DFT results

With DFT (r2SCAN), we obtain for CaLaNi2P2 in P-3m1 a principal component of the electric field gradient at the phosphorus site of -1.35 ×10²¹ V/m² and a quadrupole asymmetry parameter for phosphorus of 0.00.

Calculations on trigonal NaLi<sub>2</sub>CeSb<sub>2</sub> in P-3m1 with DFT (r2SCAN) yield a principal component of the electric field gradient at the sodium site of -0.157 ×10²¹ V/m², a quadrupole asymmetry parameter for sodium of 0.00, a magnitude of e²qQ/h at the Na site of 0.396 MHz, a highest Na NQR frequency of 0.198 MHz, a principal component of the electric field gradient at the lithium site of 0.042 ×10²¹ V/m² and a quadrupole asymmetry parameter for lithium of 0.00.

With DFT (r2SCAN), we obtain for orthorhombic Mg<sub>5</sub>Al<sub>2</sub> in Ibam a principal component of the electric field gradient at the aluminum site of -0.54 ×10²¹ V/m², a quadrupole asymmetry parameter for aluminum of 0.07, a magnitude of e²qQ/h at the Al site of 1.90 MHz and a highest Al NQR frequency of 0.569 MHz.

With r2SCAN+rVV10, we obtain for monoclinic BaLaAuTe<sub>3</sub> in P2<sub>1</sub>/m a principal component of the electric field gradient at the barium site of 3.31 ×10²¹ V/m², a quadrupole asymmetry parameter for barium of 0.97, a magnitude of e²qQ/h at the Ba site of 18.9 MHz, a highest Ba NQR frequency of 10.8 MHz, a principal component of the electric field gradient at the lanthanum site of -2.44 ×10²¹ V/m² and a quadrupole asymmetry parameter for lanthanum of 0.55.

Calculations on monoclinic Na<sub>3</sub>Ca<sub>2</sub>PaTe<sub>6</sub> in C2/m with r2SCAN+rVV10 yield a principal component of the electric field gradient at the calcium site of 0.20 ×10²¹ V/m², a quadrupole asymmetry parameter for calcium of 0.14, a magnitude of e²qQ/h at the Ca site of 0.200 MHz, a highest Ca NQR frequency of 0.043 MHz, a principal component of the electric field gradient at the protactinium site of -1.77 ×10²¹ V/m² and a quadrupole asymmetry parameter for protactinium of 0.46.

With DFT (r2SCAN), we obtain for orthorhombic Ag<sub>5</sub>S in Cmmm a principal component of the electric field gradient at the sulfur site of -0.81 ×10²¹ V/m², a quadrupole asymmetry parameter for sulfur of 0.50, a magnitude of e²qQ/h at the S site of 1.35 MHz and a highest S NQR frequency of 0.705 MHz.

Calculations on tetragonal MgZr<sub>3</sub>Ti<sub>2</sub> in P4/mmm with DFT (r2SCAN) yield a principal component of the electric field gradient at the magnesium site of -1.62 ×10²¹ V/m², a quadrupole asymmetry parameter for magnesium of 0.00, a magnitude of e²qQ/h at the Mg site of 7.80 MHz, a highest Mg NQR frequency of 2.34 MHz, a principal component of the electric field gradient at the titanium site of 0.43 ×10²¹ V/m² and a quadrupole asymmetry parameter for titanium of 0.00.

With DFT (r2SCAN), we obtain for tetragonal CrFeRh<sub>2</sub> in I-4m2 a principal component of the electric field gradient at the chromium site of 0.84 ×10²¹ V/m², a quadrupole asymmetry parameter for chromium of 0.00, a magnitude of e²qQ/h at the Cr site of 3.03 MHz, a highest Cr NQR frequency of 1.52 MHz, a principal component of the electric field gradient at the iron site of -0.34 ×10²¹ V/m² and a quadrupole asymmetry parameter for iron of 0.00.

With DFT (r2SCAN), we obtain for trigonal CaLaCu<sub>2</sub>Si<sub>2</sub> in P-3m1 a principal component of the electric field gradient at the silicon site of -0.65 ×10²¹ V/m² and a quadrupole asymmetry parameter for silicon of 0.00.

With DFT (r2SCAN), we obtain for monoclinic YFe<sub>3</sub>Al<sub>9</sub> in C2/m a principal component of the electric field gradient at the yttrium site of -2.79 ×10²¹ V/m² and a quadrupole asymmetry parameter for yttrium of 0.83.

With DFT (r2SCAN), we obtain for monoclinic InNbO<sub>4</sub> a principal component of the electric field gradient at the indium site of 3.76 ×10²¹ V/m², a quadrupole asymmetry parameter for indium of 0.77, a magnitude of e²qQ/h at the In site of 70.2 MHz, a highest In NQR frequency of 11.1 MHz, a principal component of the electric field gradient at the niobium site of 5.70 ×10²¹ V/m² and a quadrupole asymmetry parameter for niobium of 0.51.

Calculations on hexagonal HfTe in P-6m2 with DFT (r2SCAN) yield a principal component of the electric field gradient at the hafnium site of 3.47 ×10²¹ V/m², a quadrupole asymmetry parameter for hafnium of 0.00, a magnitude of e²qQ/h at the Hf site of 282 MHz, a highest Hf NQR frequency of 60.5 MHz, a principal component of the electric field gradient at the tellurium site of 4.90 ×10²¹ V/m² and a quadrupole asymmetry parameter for tellurium of 0.00.

Calculations on monoclinic YRh<sub>2</sub>Sb in P2<sub>1</sub>/m with DFT (r2SCAN) yield a principal component of the electric field gradient at the yttrium site of -3.22 ×10²¹ V/m², a quadrupole asymmetry parameter for yttrium of 0.47, a principal component of the electric field gradient at the antimony site of 9.34 ×10²¹ V/m², a quadrupole asymmetry parameter for antimony of 0.02, a magnitude of e²qQ/h at the Sb site of 123 MHz and a highest Sb NQR frequency of 36.8 MHz.

Calculations on orthorhombic ZrPd<sub>6</sub>Cu<sub>5</sub> in Cmmm with DFT (r2SCAN) yield a principal component of the electric field gradient at the zirconium site of 1.38 ×10²¹ V/m², a quadrupole asymmetry parameter for zirconium of 0.40, a magnitude of e²qQ/h at the Zr site of 5.89 MHz and a highest Zr NQR frequency of 1.72 MHz.

Calculations on Cd3TeSe2 in Fdd2 with r2SCAN+rVV10 yield a principal component of the electric field gradient at the tellurium site of -2.42 ×10²¹ V/m² and a quadrupole asymmetry parameter for tellurium of 0.28.

Calculations on rhombohedral BiNiIn<sub>2</sub>O<sub>6</sub> in R3 with r2SCAN+U yield a principal component of the electric field gradient at the bismuth site of 7.60 ×10²¹ V/m², a quadrupole asymmetry parameter for bismuth of 0.00, a magnitude of e²qQ/h at the Bi site of 77.6 MHz, a highest Bi NQR frequency of 12.9 MHz and a principal component of the electric field gradient at the nickel site of -0.03 ×10²¹ V/m².

Calculations on Ca3Mg5Ag in P-62m with DFT (r2SCAN) yield a principal component of the electric field gradient at the calcium site of -0.11 ×10²¹ V/m², a quadrupole asymmetry parameter for calcium of 0.25, a magnitude of e²qQ/h at the Ca site of 0.113 MHz, a highest Ca NQR frequency of 0.024 MHz, a principal component of the electric field gradient at the silver site of -2.77 ×10²¹ V/m² and a quadrupole asymmetry parameter for silver of 0.00.

Calculations on triclinic MgMo<sub>2</sub>O<sub>2</sub>(PO<sub>4</sub>)<sub>2</sub> in P1 with r2SCAN+U yield a principal component of the electric field gradient at the magnesium site of 1.95 ×10²¹ V/m², a quadrupole asymmetry parameter for magnesium of 0.80, a magnitude of e²qQ/h at the Mg site of 9.40 MHz and a highest Mg NQR frequency of 2.57 MHz.

With DFT (r2SCAN), we obtain for Rh3GeB in P4/mbm a principal component of the electric field gradient at the germanium site of 16.0 ×10²¹ V/m², a quadrupole asymmetry parameter for germanium of 0.25, a magnitude of e²qQ/h at the Ge site of 75.9 MHz, a highest Ge NQR frequency of 12.6 MHz, a principal component of the electric field gradient at the boron site of 0.13 ×10²¹ V/m² and a quadrupole asymmetry parameter for boron of 0.00.

Calculations on Zr2PtGa8 in P4/mmm with DFT (r2SCAN) yield a principal component of the electric field gradient at the zirconium site of -1.75 ×10²¹ V/m², a quadrupole asymmetry parameter for zirconium of 0.00, a magnitude of e²qQ/h at the Zr site of 7.44 MHz and a highest Zr NQR frequency of 2.23 MHz.

Calculations on monoclinic SrPt(PO<sub>4</sub>)<sub>2</sub> in C2/m with DFT (r2SCAN) yield a principal component of the electric field gradient at the strontium site of -9.28 ×10²¹ V/m², a quadrupole asymmetry parameter for strontium of 0.24, a magnitude of e²qQ/h at the Sr site of 68.5 MHz, a highest Sr NQR frequency of 11.4 MHz, a principal component of the electric field gradient at the phosphorus site of -2.96 ×10²¹ V/m² and a quadrupole asymmetry parameter for phosphorus of 0.10.

Calculations on cubic U<sub>3</sub>Co<sub>3</sub>Sb<sub>4</sub> in I-43d with DFT (r2SCAN) yield a principal component of the electric field gradient at the cobalt site of -0.81 ×10²¹ V/m², a quadrupole asymmetry parameter for cobalt of 0.00, a magnitude of e²qQ/h at the Co site of 8.23 MHz, a highest Co NQR frequency of 1.76 MHz, a principal component of the electric field gradient at the antimony site of -7.36 ×10²¹ V/m² and a quadrupole asymmetry parameter for antimony of 0.00.

Calculations on cubic ZnIn<sub>5</sub>Se<sub>8</sub> in F-43m with r2SCAN+rVV10 yield a principal component of the electric field gradient at the zinc site of 0.00 ×10²¹ V/m².

With r2SCAN+U, we obtain for rhombohedral Cu<sub>3</sub>FeCmTi<sub>3</sub>O<sub>12</sub> in R-3 a principal component of the electric field gradient at the copper site of -11.1 ×10²¹ V/m², a quadrupole asymmetry parameter for copper of 0.22, a magnitude of e²qQ/h at the Cu site of 58.9 MHz, a highest Cu NQR frequency of 29.7 MHz, a principal component of the electric field gradient at the iron site of -0.88 ×10²¹ V/m² and a quadrupole asymmetry parameter for iron of 0.00.

Calculations on Y3Ag2Al3 in Cmcm with DFT (r2SCAN) yield a principal component of the electric field gradient at the silver site of 5.88 ×10²¹ V/m² and a quadrupole asymmetry parameter for silver of 0.10.

With DFT (r2SCAN), we obtain for monoclinic Y<sub>2</sub>Ni<sub>2</sub>Ga in C2/c a principal component of the electric field gradient at the gallium site of -2.99 ×10²¹ V/m², a quadrupole asymmetry parameter for gallium of 0.43, a magnitude of e²qQ/h at the Ga site of 12.4 MHz and a highest Ga NQR frequency of 6.36 MHz.

Calculations on MgPd6Pt in Fm-3m with DFT (r2SCAN) yield a principal component of the electric field gradient at the magnesium site of 0.00 ×10²¹ V/m², a principal component of the electric field gradient at the palladium site of 2.75 ×10²¹ V/m², a quadrupole asymmetry parameter for palladium of 0.28, a magnitude of e²qQ/h at the Pd site of 43.8 MHz, a highest Pd NQR frequency of 13.0 MHz and a principal component of the electric field gradient at the platinum site of 0.00 ×10²¹ V/m².

Calculations on tetragonal LaCdAsO in P4/nmm with DFT (r2SCAN) yield a principal component of the electric field gradient at the lanthanum site of 13.0 ×10²¹ V/m², a quadrupole asymmetry parameter for lanthanum of 0.00, a magnitude of e²qQ/h at the La site of 64.9 MHz, a highest La NQR frequency of 13.9 MHz, a principal component of the electric field gradient at the cadmium site of -2.26 ×10²¹ V/m² and a quadrupole asymmetry parameter for cadmium of 0.00.

With DFT (r2SCAN), we obtain for monoclinic TiZn<sub>13</sub> in C2/m a principal component of the electric field gradient at the titanium site of -2.17 ×10²¹ V/m², a quadrupole asymmetry parameter for titanium of 0.44, a magnitude of e²qQ/h at the Ti site of 12.9 MHz and a highest Ti NQR frequency of 2.72 MHz.

With r2SCAN+rVV10, we obtain for monoclinic C<sub>10</sub>H<sub>10</sub>Br<sub>2</sub>Cl<sub>4</sub>N<sub>2</sub>O<sub>2</sub>U in C2/m a principal component of the electric field gradient at the nitrogen site of 1.85 ×10²¹ V/m², a quadrupole asymmetry parameter for nitrogen of 0.53, a magnitude of e²qQ/h at the N site of 0.913 MHz, a highest N NQR frequency of 0.805 MHz, a principal component of the electric field gradient at the uranium site of 75.8 ×10²¹ V/m² and a quadrupole asymmetry parameter for uranium of 0.01.

With DFT (r2SCAN), we obtain for V2GaC in R3m a principal component of the electric field gradient at the gallium site of -12.3 ×10²¹ V/m², a quadrupole asymmetry parameter for gallium of 0.00, a magnitude of e²qQ/h at the Ga site of 50.7 MHz, a highest Ga NQR frequency of 25.4 MHz, a principal component of the electric field gradient at the carbon site of 0.22 ×10²¹ V/m² and a quadrupole asymmetry parameter for carbon of 0.00.

Calculations on tetragonal Ba<sub>2</sub>CaO<sub>2</sub>Cl<sub>2</sub> in I4/mmm with DFT (r2SCAN) yield a principal component of the electric field gradient at the barium site of 0.043 ×10²¹ V/m², a quadrupole asymmetry parameter for barium of 0.00, a magnitude of e²qQ/h at the Ba site of 0.243 MHz, a highest Ba NQR frequency of 0.121 MHz, a principal component of the electric field gradient at the calcium site of 9.95 ×10²¹ V/m² and a quadrupole asymmetry parameter for calcium of 0.00.